rev-vdW-DF2 run on (001) facet of monoclinic HfO2 hydroxylated to 7.6 bridging OH sites per nm², band of the O-H stretch of weakly hydrogen-bonded OH bonded to two Hf (the higher in wavenumber of 2 such; one mode per cell) at the reacting site after the step O-H* + (O)2HfCl2* → (O)3HfCl* + HCl (earlier: HfCl4 binds at O-H and loses Cl as HCl, then the grafted group loses Cl as HCl to another O-H; one surface proton had also moved), 1.1 nm² supercell (remark: such values missed their lab check in r2SCAN+rVV10; the product may have lower forms) finished: harmonic wavenumber = 3593 cm⁻¹
r2SCAN+rVV10 run on amorphous SiO2 slab bearing 4.1 OH per square nanometer of surface, band of the antisymmetric deformation of CH3 bonded to N (3 modes per cell) at the reacting site before the step O-H* + (O)2Hf(C5H5)(NMe2)* → (O)3Hf(C5H5)* + HNMe2 (earlier: HfCp(NMe2)3 binds at O-H and loses NMe2 as HNMe2, then the grafted group loses NMe2 as HNMe2 to another O-H), 1.5 nm² supercell (remark: such values missed their lab check in r2SCAN+rVV10; one small patch, and a learned potential made the glass) finished: intensity-weighted average harmonic wavenumber = 1488 cm⁻¹, harmonic wavenumber ν̃ of the deuterated analogue (D instead of H) = 1067 cm⁻¹